Computed values

| Formula | Symmetry | Case | Method | Result |
|---|---|---|---|---|
| ZnS | No. 156 | +2% biaxial strain in the (10-10) plane | Stillinger-Weber (force field) | frequency of the lowest Γ-point optical mode (negative values denote imaginary frequencies) 23.43 1/cm |
| Rh5Cu | No. 123 | - | PET-OMat-S (machine-learned potential) | frequency of the lowest Γ-point optical mode (negative values denote imaginary frequencies) 87.74 1/cm |
| CaCo2Ge2 | I4/mmm | - | HSEsol | frequency of the lowest Γ-point optical mode (negative values denote imaginary frequencies) 168.1 1/cm |
| ordered SnS0.5Se1.5 | No. 12 | - | rVV10 | frequency of the lowest Γ-point optical mode (negative values denote imaginary frequencies) 37.03 1/cm |
| Zr2TiAg | No. 123 | on the lattice of Zr2TiCu | HSE | frequency of the lowest Γ-point optical mode (negative values denote imaginary frequencies) 118.9 1/cm |
| CClN | Pmmn | at 3 GPa | HSE06+D3 | frequency of the lowest Γ-point optical mode (negative values denote imaginary frequencies) 87.48 1/cm |
| Cd5ZnS3Se3 | No. 146 | - | MACE-MPA-0 (machine-learned potential) | frequency of the lowest Γ-point optical mode (negative values denote imaginary frequencies) 39.15 1/cm |
| AgCuZnSiS4 | No. 82 | - | HSE03+SOC | frequency of the lowest Γ-point optical mode (negative values denote imaginary frequencies) 63.89 1/cm |
| BeZn3Te4 | P-43m | +3% biaxial strain in the (001) plane | GGA-PBEsol | frequency of the lowest Γ-point optical mode (negative values denote imaginary frequencies) 54.85 1/cm; one-third of the trace of the high-frequency dielectric tensor 8.702; long-wavelength refractive index n_∞ averaged over polarisation directions 2.950 |
| YPd2Al | No. 194 | at 6 GPa | HSE | frequency of the lowest Γ-point optical mode (negative values denote imaginary frequencies) 80.19 1/cm |
| Ir2CuAl4 | No. 166 | +1.5% shear strain between [1-100] and [11-20] | r²SCAN | frequency of the lowest Γ-point optical mode (negative values denote imaginary frequencies) 72.70 1/cm |
| ZnCd4S2Te3 | R3m | - | GGA-PBEsol | frequency of the lowest Γ-point optical mode (negative values denote imaginary frequencies) 21.45 1/cm |